First-principles data

NiAs-type niobium monosulfide (uniaxially strained by -1% along [1-100]) was studied in PBEsol (remark: without LO-TO splitting), where its ω_max(Γ) equals 399 1/cm.